According to r2SCAN, the (110) surface of VNi in P4/mmm (10.6 Å film) has an electronic density of states near the Fermi level (within about 0.2 eV) of 1.127 states/eV per atom.